Calculated properties

rock salt GaN with Mg on 25% of the cation sites and Ti on 25% of the cation sites, stress-free, one quasi-random Ga24Mg12Ti12N48 cell; HSE06 on r²SCAN+rVV10 geometries (remark: this method missed its lab check); calculated band gap Eg (counting any defect levels): 2.21 eV
vacancy-compensated Ba-doped Pca2₁ HfO2, Ba on 3.12% of cation sites and vacancies on 1.56% of O sites, (111) film, equibiaxial strain +1%, one SQS realization, cell contents Hf31BaO63; HSE06 on r²SCAN+rVV10 geometries (remark: not checked against measurements); calculated band gap Eg (counting any defect levels): 5.59 eV
CdZrO3 [R3c, #161]; DFT-LDA (remark: this method missed its lab check); calculated band gap Eg: 2.74 eV
calcium and zirconium co-doped AlN, rocksalt phase, at 4.17% and 4.17% of the cation sites, respectively, cell and ions relaxed to zero stress, single Al44Ca2Zr2N48 SQS cell; HSE06 on r²SCAN+rVV10 geometries (remark: this method missed its lab check); calculated band gap Eg (counting any defect levels): 3.79 eV
anatase TiO2 co-doped with 2 Sc and 2 Sb on Ti sites per 8 formula units, most favorable arrangement found, P2221 symmetry, no external stress; GGA-PBEsol (remark: not checked against measurements); calculated band gap Eg: 3.11 eV
Er-substituted AlN in the rocksalt structure (Er cation-site fraction 25%), cell and ions relaxed to zero stress, single Al36Er12N48 SQS cell; r²SCAN+rVV10 (remark: the same calculation in HSE06 missed its lab check; 4f levels left out); calculated band gap Eg (counting any defect levels): 2.45 eV
Hf0.5Zr0.5O2:Mg (6.25 cat%) in the monoclinic P21/c phase with compensating V_O on 3.12% of sites, epitaxially strained to the (111) plane of the polar phase at 0% biaxial strain, in its own lowest-energy orientation, single Hf15Zr15Mg2O62 SQS; HSE06 on r²SCAN+rVV10 geometries (remark: not checked against measurements; the monoclinic phase is strongly distorted); calculated band gap Eg (counting any defect levels): 5.51 eV
vacancy-compensated La-doped Pca2₁ Hf0.5Zr0.5O2, La on 6.25% of cation sites and vacancies on 1.56% of O sites, (001) layer under equibiaxial strain of -2%, one Hf15Zr15La2O63 special quasi-random cell, domain-wall-free switching with interchange of spacer and polar sublayers; HSE06 on r²SCAN+rVV10 geometries; calculated band gap Eg (at the transition state): 5.15 eV
ZnO (wurtzite), Li content 8.33% and In content 8.33% of cation sites, cell and ions relaxed to zero stress, single Zn40Li4In4O48 SQS cell; GGA-PBEsol (remark: the same calculation in HSE06 missed its lab check); calculated band gap Eg (counting any defect levels): 0.48 eV
the 180° domain wall on (11-20) in R3c LiTaO3, the Y wall; r²SCAN+rVV10 (remark: not checked against measurements); calculated band gap Eg (of a single domain, on the supercell's k-mesh): 4.42 eV; calculated band gap Eg (with the walls, on the supercell's k-mesh): 4.08 eV; valence band maximum referenced to the monodomain VBM: 0.05 eV; ΔE_CBM (vs. single domain): -0.28 eV
Pca2_1 HfO2:(La,Al) with 3.12% La and 3.12% Al on the cation sublattice and 1.56% charge-compensating V_O on the O sublattice, cell and ions relaxed to zero stress, single Hf30LaAlO63 SQS cell; GGA-PBEsol (remark: not checked against measurements); calculated band gap Eg (counting any defect levels): 3.61 eV
antipolar orthorhombic (Pbca) ZrO2 with Al on 12.5% of the cation sites and Nb on 12.5% of the cation sites, stress-free, one quasi-random Zr24Al4Nb4O64 cell; HSE06 on r²SCAN+rVV10 geometries (remark: not checked against measurements); calculated band gap Eg (counting any defect levels): 4.37 eV
Hf0.5Zr0.5O2:Ga,Ta (6.25 and 6.25 cat%, respectively) in the monoclinic P21/c phase, cell and ions relaxed to zero stress, single Hf14Zr14Ga2Ta2O64 SQS cell; HSE06 on r²SCAN+rVV10 geometries (remark: not checked against measurements); calculated band gap Eg (counting any defect levels): 5.12 eV
vacancy-compensated Ca-doped Pca2₁ HfO2, Ca on 6.25% of cation sites and vacancies on 3.12% of O sites, cell and ions relaxed to zero stress, single Hf30Ca2O62 SQS cell; DFT-LDA (remark: not checked against measurements); calculated band gap Eg (counting any defect levels): 3.55 eV
non-polar orthorhombic (Pbcn) HfO2 with uncompensated vacancies on 4.69% of the O sites, Hf32O61 supercell, zero stress; HSE06 on r²SCAN+rVV10 geometries (remark: not checked against measurements); calculated band gap Eg (counting any defect levels): 1.88 eV
vacancy-compensated Ca-doped Pca2₁ Hf0.5Zr0.5O2, Ca on 3.12% of cation sites and vacancies on 1.56% of O sites, (111) film biaxially strained by +2%, one Zr16Hf15CaO63 SQS, P reversal in 32 f.u., lowest path found, path unconstrained; HSE06 on r²SCAN+rVV10 geometries; calculated band gap Eg (at the transition state): 5.56 eV